Simulation summary

| Crystal | Space group | Case | experiment | Method | Remark | Result |
|---|---|---|---|---|---|---|
| Mn3Se2Te | P-3m1 | - | - | PBEsol | - | calculated ε(lowest unoccupied) − ε(highest occupied) 0.000 eV |
| TiMo | Cmmm | (100) surface, 7.9 Å film | - | LDA | - | density of states within about 0.2 eV of the Fermi energy 1.299 states/eV per atom |
| Sn5Ge3 | P-43m | As substituting for Ge, 1 in 12 | - | PBE | doubtful: it includes the strain energy of another functional's geometry | ΔE$_{sub}$ -0.1 eV |
| MgKAs | P6$_3$mc | - | - | HSE06@PBE | - | calculated E$_g$ 1.0 eV |
| AlCuAg | P3m1 | - | - | MACE-MPA-0 (machine-learned potential) | - | lowest optical phonon frequency at Γ (imaginary shown as negative) 77.38 cm-1 |
| Hf3ZrS8 | P-3m1 | sheet, 2 layers | - | WC | - | m$_e$* 0.42 m₀ |
| TiNbRu2 | Fm-3m | (110) surface, 6.6 Å film | - | r2SCAN | doubtful | density of states within about 0.2 eV of the Fermi energy 0.613 states/eV per atom |
| NaLiNb2O6 | R3 | - | - | LDA | - | lattice parameter a 5.264 Å; lattice parameter c 13.68 Å; density ρ 4.731 g/cm^3; average nearest-neighbor distance 1.945 Å; mean separation ⟨d⟩ between niobium and its 6 closest neighbors 1.982 Å |
| Sn$_2$CdCaO$_6$ | R3 | - | - | PBEsol | - | aggregate compressional wave velocity V$_P$ 5.707 km s⁻¹; aggregate shear-wave velocity V$_S$ 2.932 km s⁻¹; Debye characteristic temperature from elastic data 409.1 K |
| Se | P3$_1$21 | - | a = 4.364, c = 4.959 Å (gray, hexagonal) | PBE+D3(BJ) | - | lattice parameter a 4.060 Å; lattice parameter c 5.135 Å |
| PbSbAsO$_6$(11$\bar{2}$0) surface | P312 | 7.8 Å thick | - | PBE | - | electron affinity χ 4.7 eV |
| PtNi | P$\bar{6}$m2 | - | PtNi (disordered, Fm-3m): saturation moment per atom = 0.25 μB (disordered, vibrating sample magnetometer) | r2SCAN | - | magnetic moment 0.6 μ_B/atom |
| NiCoTi$_2$Si$_2$(1 0 0) surface | Pmn2$_1$ | 7.3 Å thick | - | PBE | - | average nearest-neighbor distance 2.347 Å; height difference between the highest and lowest nuclei in the film 5.944 Å; minimum interatomic distance 2.252 Å |
| ordered W$_{0.5}$Mo$_{0.5}$Te$_2$ | Pmn2$_1$ | - | - | rev-vdW-DF2 | - | E$_f$ -0.2 eV atom⁻¹ |
| BiLaO$_3$ | R3c | Sn incorporated on the Bi sublattice (Sn$_{\mathrm{Bi}}$), on 1 of 6 sublattice sites | - | PBEsol | - | total magnetic moment per cell 1 μB; maximum atom-resolved spin moment 0.293 μB |
| AlGaAsSb(11$\bar{2}$0) surface | R3m | 6.3 Å thick | - | PBEsol | - | workfunction 5.0 eV |
| SnMg$_2$S$_3$ | P$\bar{3}$m1 | - | - | r2SCAN | - | lattice parameter a 3.809 Å; lattice parameter c 9.573 Å; density ρ 3.638 g/cm^3; average nearest-neighbor distance 2.674 Å; minimum interatomic distance 2.627 Å |
| orthorhombic RuZrP(0 0 1) surface | - | 10.9 Å thick | - | PBEsol | - | specific surface energy 2.6 J m⁻² |
| Zr3CN | R3c | S substituting for N, 1 in 6 | - | r2SCAN | - | density of states within about 0.4 eV of the Fermi energy 0.560 states/eV per atom |
| Cr(1 1 1) surface | Im$\bar{3}$m | 4.1 Å thick | Cr (Im-3m): mean surface energy = 2.3 J/m² (solid at melting point) | ADP (force field) | - | specific surface energy 2.7 J m⁻² |
| TiPbCl$_3$I$_3$ | P3 | two-dimensional (2D) nanosheet, 2-layer stack | - | PBE+D3(BJ) | doubtful | IP 6.3 eV |
| cubic double perovskite TaAlSr$_2$O$_6$ | - | neutral Sr-on-Al antisite defect (Sr$_{\mathrm{Al}}$), relative to the pure elements, supercell of 40 atoms | - | PET-OMat-S (machine-learned potential) | - | E$_f$ 6.3 eV |
| Sn5S2Se3 | C2/m | As substituting for S, 1 in 6 | - | r2SCAN+rVV10 | doubtful: it includes the strain energy of another functional's geometry | ΔE$_{sub}$ 1.0 eV |
| NbTaAlScO$_8$ | Cm | - | - | PBEsol | - | m$_e$* 1.15 m₀ |
| hcp Cd(0001) surface | - | 7.9 Å thick | - | PBEsol | doubtful: the k-mesh, or the interpolation on it, may be too coarse | density of states within about 0.2 eV of the Fermi energy 0.355 states/eV per atom |
| Ge2SSe | Pmc21 | sheet, 4 layers | - | HSE06@PBE | doubtful | electron affinity χ 3.7 eV |
| omega-phase Zr(0001) surface | - | 14.7 Å thick | Zr (α (hcp), P63/mmc): mean surface energy = 1.9 J/m² | PBE | - | specific surface energy 2.0 J m⁻² |
| In4Al2B2Sb7As | Amm2 | - | - | r2SCAN | - | E$_f$ 0.0 eV atom⁻¹ |
| La$_2$BaCl$_8$(1 0 0) surface | C2/m | 8.4 Å thick | - | PBE+D3(BJ) | - | IP 7.2 eV |
| NbLaBa$_2$O$_6$ | C2/m | neutral La-on-Ba antisite defect (La$_{\mathrm{Ba}}$), 30-site supercell | - | PBE | - | mean radial shift ⟨Δr⟩ of the defect's first neighbours (negative if inward) -0.299 Å; largest displacement magnitude among host-lattice atoms 0.310 Å |
| Al$_2$O$_3$(11$\bar{2}$0) surface | R$\bar{3}$ | 4.8 Å thick | Al2O3 (phase not stated): electron affinity = 1.92 eV | HSE06@PBE | - | electron affinity χ 3.1 eV |
| fcc Au(1 1 1) surface | - | 7.2 Å thick | Au (fcc, Fm-3m): mean surface energy = 1.4 J/m² | PBE | - | specific surface energy 0.7 J m⁻² |